We ran r²SCAN + SOC on Al1 Fe3 Pd12 in P4/mmm and found that its magnetocrystalline anisotropy constant is -0.050 MJ/m³ and its magnetic anisotropy energy (MAE) is -0.024 meV per magnetic atom.
We ran r²SCAN + SOC on Ba1 In1 Ni2 in Cmcm and found that its magnetocrystalline anisotropy constant is 0.28 MJ/m³ and its magnetic anisotropy energy (MAE) is 0.084 meV per magnetic atom.
When Fe1 Nb2 Pd1 in P4/mmm is calculated with r²SCAN + SOC, the magnetocrystalline anisotropy constant is -0.11 MJ/m³ and the magnetic anisotropy energy (MAE) is -0.041 meV per magnetic atom.
We ran r²SCAN + SOC on Co2 Ga1 Y1 in Pmma and found that its magnetocrystalline anisotropy constant is 0.15 MJ/m³ and its magnetic anisotropy energy (MAE) is 0.031 meV per magnetic atom.
When Fe2 Ni5 V1 in Fmm2 is calculated with r²SCAN + SOC, the magnetocrystalline anisotropy constant is 0.17 MJ/m³, the magnetic anisotropy energy (MAE) is 0.012 meV per magnetic atom, the anisotropy field is 0.48 T, the magnetic hardness parameter κ is 0.53 and the upper bound on (BH)_max is 153 kJ/m³.
We ran r²SCAN + SOC on CaLaNi17 in R3m and found that its magnetocrystalline anisotropy constant is 0.71 MJ/m³, its magnetic anisotropy energy (MAE) is 0.062 meV per magnetic atom, its anisotropy field is 3.8 T, its magnetic hardness parameter κ is 2.00 and its upper bound on (BH)_max is 44 kJ/m³.
When Cr1 Ga1 Ir2 in P4/mmm is calculated with r²SCAN + SOC, the magnetocrystalline anisotropy constant is -2.86 MJ/m³ and the magnetic anisotropy energy (MAE) is -0.98 meV per magnetic atom.
We ran r²SCAN + SOC on C2 La1 Mn2 in Fddd and found that its magnetocrystalline anisotropy constant is 0.18 MJ/m³ and its magnetic anisotropy energy (MAE) is 0.036 meV per magnetic atom.
When Ag1 Fe2 Ni9 in P4/mmm is calculated with r²SCAN + SOC, the magnetocrystalline anisotropy constant is -0.16 MJ/m³ and the magnetic anisotropy energy (MAE) is -0.012 meV per magnetic atom.
When Mn4Co3Rh in I4/mmm is calculated with r²SCAN + SOC, the magnetocrystalline anisotropy constant is -0.21 MJ/m³ and the magnetic anisotropy energy (MAE) is -0.018 meV per magnetic atom.
We ran r²SCAN + SOC on Cr1 Mo2 in Cmcm and found that its magnetocrystalline anisotropy constant is 0.0086 MJ/m³ and its magnetic anisotropy energy (MAE) is 0.0012 meV per magnetic atom.
When Hf6CrAs2 in P-62m is calculated with r²SCAN + SOC, the magnetocrystalline anisotropy constant is 0.39 MJ/m³ and the magnetic anisotropy energy (MAE) is 0.42 meV per magnetic atom.
When MnPd3Al2 in P4/mmm is calculated with r²SCAN + SOC, the magnetocrystalline anisotropy constant is -0.23 MJ/m³ and the magnetic anisotropy energy (MAE) is -0.12 meV per magnetic atom.
We ran r²SCAN + SOC on Al1 In1 Mn1 Te4 in I4̄ and found that its magnetocrystalline anisotropy constant is 0.0098 MJ/m³ and its magnetic anisotropy energy (MAE) is 0.014 meV per magnetic atom.
When Ba1 Fe2 Ga9 in P6/mmm is calculated with r²SCAN + SOC, the magnetocrystalline anisotropy constant is 0.52 MJ/m³ and the magnetic anisotropy energy (MAE) is 0.35 meV per magnetic atom.
We ran r²SCAN + SOC on B2 Fe2 N3 Sc3 in I4/mmm and found that its magnetocrystalline anisotropy constant is 0.0088 MJ/m³ and its magnetic anisotropy energy (MAE) is 0.0029 meV per magnetic atom.
When Fe8 Sn1 in I4/mmm is calculated with r²SCAN + SOC, the magnetocrystalline anisotropy constant is -0.63 MJ/m³ and the magnetic anisotropy energy (MAE) is -0.057 meV per magnetic atom.
We ran r²SCAN + SOC on Al1 Co4 Fe3 in P4/mmm and found that its magnetocrystalline anisotropy constant is -0.12 MJ/m³ and its magnetic anisotropy energy (MAE) is -0.010 meV per magnetic atom.
We ran r²SCAN + SOC on Ba2YOsO6 in Fm-3m and found that its magnetocrystalline anisotropy constant is 1.95 MJ/m³ and its magnetic anisotropy energy (MAE) is 1.8 meV per magnetic atom.
When Cs2CrCl2F4 in I4/mmm is calculated with r²SCAN + SOC, the magnetocrystalline anisotropy constant is -0.23 MJ/m³ and the magnetic anisotropy energy (MAE) is -0.29 meV per magnetic atom.
When Cu3 Ni1 Se4 in P4̄3m is calculated with r²SCAN + SOC, the magnetocrystalline anisotropy constant is -0.15 MJ/m³ and the magnetic anisotropy energy (MAE) is -0.15 meV per magnetic atom.
When Mg2CrTi3S8 in R-3m is calculated with r²SCAN + SOC, the magnetocrystalline anisotropy constant is 0.062 MJ/m³, the magnetic anisotropy energy (MAE) is 0.027 meV per magnetic atom, the anisotropy field is 0.61 T, the magnetic hardness parameter κ is 1.10 and the upper bound on (BH)_max is 13 kJ/m³.
We ran r²SCAN + SOC on Co1 Ni2 Rh1 Sc4 in R3̄m and found that its magnetocrystalline anisotropy constant is 0.0053 MJ/m³ and its magnetic anisotropy energy (MAE) is 0.0014 meV per magnetic atom.
We ran r²SCAN + SOC on Ba1 Cr2 La2 O9 Ti1 in Cmmm and found that its magnetocrystalline anisotropy constant is 0.015 MJ/m³ and its magnetic anisotropy energy (MAE) is 0.0085 meV per magnetic atom.
When VFe2Pt8 in C2/m is calculated with r²SCAN + SOC, the magnetocrystalline anisotropy constant is 4.75 MJ/m³, the magnetic anisotropy energy (MAE) is 1.6 meV per magnetic atom, the anisotropy field is 25 T, the magnetic hardness parameter κ is 5.11 and the upper bound on (BH)_max is 45 kJ/m³.
We ran r²SCAN + SOC on Co1 Ir3 in Pmmn and found that its magnetocrystalline anisotropy constant is 5.86 MJ/m³, its magnetic anisotropy energy (MAE) is 2.0 meV per magnetic atom, its anisotropy field is 23 T, its magnetic hardness parameter κ is 4.32 and its upper bound on (BH)_max is 79 kJ/m³.
We ran r²SCAN + SOC on Ta3Fe8Ga in P3m1 and found that its magnetocrystalline anisotropy constant is 1.62 MJ/m³, its magnetic anisotropy energy (MAE) is 0.20 meV per magnetic atom, its anisotropy field is 3.5 T, its magnetic hardness parameter κ is 1.23 and its upper bound on (BH)_max is 269 kJ/m³.
When Co2 La1 Mn1 in Pmmn is calculated with r²SCAN + SOC, the magnetocrystalline anisotropy constant is 0.15 MJ/m³, the magnetic anisotropy energy (MAE) is 0.024 meV per magnetic atom, the anisotropy field is 0.40 T, the magnetic hardness parameter κ is 0.46 and the upper bound on (BH)_max is 171 kJ/m³.
We ran r²SCAN + SOC on Co1 Ni2 Sc4 Zn1 in R3̄m and found that its magnetocrystalline anisotropy constant is 0.027 MJ/m³ and its magnetic anisotropy energy (MAE) is 0.022 meV per magnetic atom.
When Ga4 Mn2 Y1 in I4/mmm is calculated with r²SCAN + SOC, the magnetocrystalline anisotropy constant is 0.17 MJ/m³ and the magnetic anisotropy energy (MAE) is 0.063 meV per magnetic atom.
When Mn2 Pt3 Ta1 in P4/mmm is calculated with r²SCAN + SOC, the magnetocrystalline anisotropy constant is 1.34 MJ/m³ and the magnetic anisotropy energy (MAE) is 0.38 meV per magnetic atom.
We ran r²SCAN + SOC on Co4 Hf3 Mg1 in R3̄m and found that its magnetocrystalline anisotropy constant is 0.57 MJ/m³, its magnetic anisotropy energy (MAE) is 0.11 meV per magnetic atom, its anisotropy field is 7.0 T, its magnetic hardness parameter κ is 4.11 and its upper bound on (BH)_max is 8 kJ/m³.